- LiLuH3 (P63/mmc): r²SCAN ρ 6.06 g cm⁻³, energy relative to competing phases 115 meV per atom, crystal binding energy relative to isolated atoms 3.11 eV per atom, DOS at the Fermi level 0.20 per eV per atom
- CsGaTeS (#71): r²SCAN ρ 4.04 g cm⁻³, energy relative to competing phases 27 meV per atom, crystal binding energy relative to isolated atoms 3.24 eV per atom
- YbCrO3 (#62): r²SCAN ρ 8.52 g cm⁻³, energy relative to competing phases -39 meV per atom, crystal binding energy relative to isolated atoms 5.80 eV per atom
- low kalsilite (KAlSiO4): r²SCAN ρ 2.61 g cm⁻³, energy relative to competing phases -52 meV per atom, crystal binding energy relative to isolated atoms 5.95 eV per atom [expt.: density 2.625 g/cm³ (kalsilite, natural mineral, 2.1% Na2O, 1.6% Fe2O3)]
- EuB2O3F2 (#150): r²SCAN ρ 5.56 g cm⁻³, energy relative to competing phases 66 meV per atom, crystal binding energy relative to isolated atoms 6.21 eV per atom
- RbInO2 (#122): r²SCAN ρ 5.01 g cm⁻³, energy relative to competing phases 53 meV per atom, crystal binding energy relative to isolated atoms 3.89 eV per atom
- BaMn(BO3)2 (R-3): r²SCAN ρ 4.38 g cm⁻³, energy relative to competing phases 26 meV per atom, crystal binding energy relative to isolated atoms 6.08 eV per atom
- Zr3Co5B2 (#127): r²SCAN ρ 7.84 g cm⁻³, crystal binding energy relative to isolated atoms 5.72 eV per atom, DOS at the Fermi level 0.386 per eV per atom
- TiFeSi (#189): GGA-PBE ρ 5.56 g cm⁻³, energy relative to competing phases 20 meV per atom, crystal binding energy relative to isolated atoms 5.64 eV per atom, DOS at the Fermi level 0.69 per eV per atom [expt.: TiFeSi (ordered Fe2P-type superstructure, orthorhombic, Ima2): density 5.51 g/cm³ (X-ray density)]
- Fe2HfAl (#225): r²SCAN ρ 9.16 g cm⁻³, energy relative to competing phases 153 meV per atom, crystal binding energy relative to isolated atoms 4.99 eV per atom, DOS at the Fermi level 0.90 per eV per atom
- BaSr2Cl6 (#164): r²SCAN ρ 3.23 g cm⁻³, energy relative to competing phases 6 meV per atom, crystal binding energy relative to isolated atoms 4.37 eV per atom
- MgZnS2 (Pna21): r²SCAN ρ 3.02 g cm⁻³, energy relative to competing phases 23 meV per atom, crystal binding energy relative to isolated atoms 3.58 eV per atom